Within r2SCAN+rVV10, HfC (100) (Fm-3m) on Cu (110) (Fm-3m), lattice match 3 is found to have a work of separation of 2.43 J/m², a shortest distance across of 1.94 Å and a contact potential of -0.475 eV.